crystal, symmetry, case, theory, result
V2AlC, R3m, -, LDA, density of states within about 0.2 eV of the Fermi energy 0.541 states/eV per atom; mean Fermi velocity ⟨vF⟩ 3.187 10⁵ m/s
Ti4PAsBiSb, P2/m, +1.5% biaxial strain in the (001) plane, HSE06, "density of states within about 0.2 eV of the Fermi energy 0.401 states/eV per atom; strain energy per atom 4.570 meV atom⁻¹; average in-plane normal stress (+ tensile, − compressive) 2.637 GPa"
ZrNi2Cu, I-4m2, -, HSE12s, density of states within about 0.2 eV of the Fermi energy 0.215 states/eV per atom; mean Fermi velocity ⟨vF⟩ 7.533 10⁵ m/s
HfMo2CN2, I4mm, on the lattice of HfNb2CN2, optPBE-vdW, density of states within about 0.2 eV of the Fermi energy 0.493 states/eV per atom